Calculated properties

α-quartz SiO2(10-10) with 7.6 vicinal silanols per nm², after adsorbing 4.6 HF per nm², removal of one surface atom as SiF4(g), surface unit cell of 1.31 nm² by HSE06//r2SCAN+rVV10 (remark: not checked against measurements; an upper bound) -> lowest removal energy found among the sites, with any ligands supplied by the surface 2.58 eV
In3AlAs4 [No. 215], manganese dopant on an indium site (MnIn), atomically ordered alloy by DD-RSH-CAM -> minimum Mn–As interatomic distance in charge state 0 2.57 angstrom, off-center displacement of Mn (charge state 0) 0.01 angstrom, minimum Mn–As interatomic distance in charge state -1 2.57 angstrom, off-center displacement of Mn (charge state -1) 0.01 angstrom